Calculated properties

According to DFT (r2SCAN), Ti2ON2 (P1) has a 3d-projected electron count per Ti site in the occupied bands of 2.1, an occupied Ti 3d band centre relative to the VBM of -3.23 eV, a 2p-projected electron count per O site in the occupied bands of 4.9, an occupied O 2p band centre relative to the VBM of -3.97 eV, a 2p-projected electron count per N site in the occupied bands of 4.1 and an occupied N 2p band centre relative to the VBM of -2.49 eV. At the r2SCAN+rVV10 shifted to the HSE06 gap level, C28H20N2O4 (P-1) shows a lowest photon energy with direct absorption coefficient α_dir ≥ 1 μm⁻¹ of 3.24 eV, a calculated onset energy in excess of the band gap Eg of 0.13 eV, a lowest photon energy with direct absorption coefficient α_dir ≥ 10 μm⁻¹ of 3.24 eV, an optical absorption coefficient for vertical transitions at a wavelength of 589 nm of 0.00 per μm and a theoretical maximum power conversion efficiency of a 0.5 μm thick solar cell from direct absorption of 2.2 %. At the DFT (r2SCAN) level, Ti₈C₄O₃ (C2/m) shows a 3d-projected electron count per Ti site in the occupied bands of 2.7, a centre of gravity of the occupied Ti 3d states with respect to the Fermi energy of -3.30 eV, a 2p-projected electron count per C site in the occupied bands of 3.4, a centre of gravity of the occupied C 2p states with respect to the Fermi energy of -3.98 eV, a 2p-projected electron count per O site in the occupied bands of 5.0 and a centre of gravity of the occupied O 2p states with respect to the Fermi energy of -7.27 eV. At the r2SCAN+rVV10 level, Ta₂PtSe₇ (C2/m) shows a density of states at the Fermi level of 0.10 per eV per atom. According to r2SCAN+U, Sr₇Mn₇O₂₀ (P2/m) has a volume per atom of 11 Å^3/atom. At the DFT (r2SCAN) level, Mg₁₅In₄Sn (P4/mmm) shows a mean Mg Bader volume of 10.8 Å^3, a mean In Bader volume of 56.2 Å^3 and a mean Sn Bader volume of 57.1 Å^3. According to DFT (r2SCAN), CrH2 (I4/mmm) has a volume per atom of 7 Å^3/atom. According to DFT (r2SCAN), MgZrCdTl (Pmmm) has an absorption cross section per unit volume of a small sphere in water from 400 to 700 nm of 13 μm²/μm³ and an absorption cross section per unit volume of a small sphere in water from 700 to 1350 nm of 5.6 μm²/μm³.